DFT results

Li2ThBr6 (P-31m), sheet, 1 layer
functional: r2SCAN+D3(BJ)
valence band maximum below the vacuum level: 7.9 eV

CsFeGaF6 (11-20) surface (P312, no. 149), 8.1 Å film
functional: HISS
valence band maximum below the vacuum level: 7.0 eV